Within r2SCAN, strontium silver fluoride (SrAg3F12) in #167 is found to have a bare plasma frequency ω_pl of 0.53 eV, an RMS Fermi velocity of 0.52 ×10⁵ m/s, a resistivity–mean free path product (ρλ) of 99.3 ×10⁻¹⁶ Ω m², a smallest principal plasma frequency of 0.28 eV, a ħω_p (max) of 0.84 eV and a best-axis ρλ of 42.6 ×10⁻¹⁶ Ω m².
Within r2SCAN+rVV10, La6AuTe2 in P-62m is found to have a bare plasma frequency ω_pl of 2.09 eV, an RMS Fermi velocity of 2.56 ×10⁵ m/s, a resistivity–mean free path product (ρλ) of 31.7 ×10⁻¹⁶ Ω m², a smallest principal plasma frequency of 1.66 eV, a ħω_p (max) of 2.76 eV and a best-axis ρλ of 19.2 ×10⁻¹⁶ Ω m².
Within r2SCAN, zirconium boride (Zr2B3) in #63 is found to have a bare plasma frequency ω_pl of 4.07 eV, an RMS Fermi velocity of 4.63 ×10⁵ m/s, a resistivity–mean free path product (ρλ) of 15.2 ×10⁻¹⁶ Ω m², a smallest principal plasma frequency of 3.41 eV, a ħω_p (max) of 5.00 eV and a best-axis ρλ of 9.89 ×10⁻¹⁶ Ω m².
yttrium rhodium boride (Y2Rh6B) in #225 was studied in r2SCAN, where its bare plasma frequency ω_pl equals 5.26 eV, its RMS Fermi velocity equals 4.98 ×10⁵ m/s and its resistivity–mean free path product (ρλ) equals 9.25 ×10⁻¹⁶ Ω m².
the Ca-Mg-Pt compound CaMg2Pt2 in #127 was studied in r2SCAN, where its bare plasma frequency ω_pl equals 5.10 eV, its RMS Fermi velocity equals 7.28 ×10⁵ m/s, its resistivity–mean free path product (ρλ) equals 15.3 ×10⁻¹⁶ Ω m², its smallest principal plasma frequency equals 4.02 eV, its ħω_p (max) equals 5.56 eV and its best-axis ρλ equals 13.4 ×10⁻¹⁶ Ω m².
Within r2SCAN, the Th-Ru-Hg compound ThRuHg in #63 is found to have a bare plasma frequency ω_pl of 3.47 eV, an RMS Fermi velocity of 4.77 ×10⁵ m/s, a resistivity–mean free path product (ρλ) of 21.0 ×10⁻¹⁶ Ω m², a smallest principal plasma frequency of 2.50 eV, a ħω_p (max) of 4.04 eV and a best-axis ρλ of 16.6 ×10⁻¹⁶ Ω m².
the Lu-Co-Ga compound Lu2CoGa8 in #123 was studied in r2SCAN, where its bare plasma frequency ω_pl equals 5.19 eV, its RMS Fermi velocity equals 7.40 ×10⁵ m/s, its resistivity–mean free path product (ρλ) equals 14.4 ×10⁻¹⁶ Ω m², its smallest principal plasma frequency equals 3.54 eV, its ħω_p (max) equals 5.84 eV and its best-axis ρλ equals 11.7 ×10⁻¹⁶ Ω m².
Ba3Au3O in C2/m was studied in r2SCAN, where its bare plasma frequency ω_pl equals 2.00 eV, its RMS Fermi velocity equals 2.70 ×10⁵ m/s, its resistivity–mean free path product (ρλ) equals 35.3 ×10⁻¹⁶ Ω m², its smallest principal plasma frequency equals 1.55 eV, its ħω_p (max) equals 2.56 eV and its best-axis ρλ equals 22.9 ×10⁻¹⁶ Ω m².
the Y-Hf-Bi compound Y3HfBi5 in #193 was studied in r2SCAN+rVV10, where its bare plasma frequency ω_pl equals 3.08 eV, its RMS Fermi velocity equals 4.99 ×10⁵ m/s, its resistivity–mean free path product (ρλ) equals 32.7 ×10⁻¹⁶ Ω m², its smallest principal plasma frequency equals 1.76 eV, its ħω_p (max) equals 4.73 eV and its best-axis ρλ equals 17.5 ×10⁻¹⁶ Ω m².
Within r2SCAN, the Mg-Hf-Pd compound MgHf2Pd9 in #123 is found to have a bare plasma frequency ω_pl of 3.74 eV, an RMS Fermi velocity of 4.37 ×10⁵ m/s, a resistivity–mean free path product (ρλ) of 18.3 ×10⁻¹⁶ Ω m², a smallest principal plasma frequency of 2.41 eV, a ħω_p (max) of 4.25 eV and a best-axis ρλ of 15.0 ×10⁻¹⁶ Ω m².
silver palladium oxide (AgPd4O8) in #166 was studied in r2SCAN, where its bare plasma frequency ω_pl equals 1.73 eV, its RMS Fermi velocity equals 3.02 ×10⁵ m/s, its resistivity–mean free path product (ρλ) equals 54.8 ×10⁻¹⁶ Ω m², its smallest principal plasma frequency equals 1.30 eV, its ħω_p (max) equals 1.91 eV and its best-axis ρλ equals 47.0 ×10⁻¹⁶ Ω m².
Within r2SCAN, hafnium gallium carbide (Hf3GaC) in #63 is found to have a bare plasma frequency ω_pl of 4.25 eV, an RMS Fermi velocity of 5.01 ×10⁵ m/s, a resistivity–mean free path product (ρλ) of 14.1 ×10⁻¹⁶ Ω m², a smallest principal plasma frequency of 2.87 eV, a ħω_p (max) of 5.99 eV and a best-axis ρλ of 7.59 ×10⁻¹⁶ Ω m².